Calculated properties

crystal & system & method & remark & shortest adsorbate-surface Ni-Ni bond length [angstrom] & nearest-neighbour C_ads–Ni_surf distance [angstrom] & nearest-neighbour O_ads–Ni_surf distance [angstrom] & d$_{max}$(Ni-C) within the adsorbate [angstrom] & d$_{max}$(C-O) within the adsorbate [angstrom] \\
\hline
Ni(CO)$_{4}$* on Al/Ni-terminated NiAl(110) with Ni* preadsorbed at 22.4 nm⁻² & 0.94 nm² cell & rev-vdW-DF2 & the surface itself rearranges; an adsorbed state may be short-lived; it may split as it lands & 2.45 & 1.81 & 1.98 & 2.17 & 1.25 \\